Computed values

| Crystal | Space group | Case | Theory | Result |
|---|---|---|---|---|
| alpha-Mg3Bi2 | P-3m1 | (10-11) surface, ending in Mg over Bi, from the bulk band edges | HSE06 hybrid DFT | electron affinity (EA) 3.41 eV |
| Cd2TeSe | P-4m2 | neutral Cd vacancy, Cd-rich | r2SCAN+rVV10 | energy of formation 2.92 eV |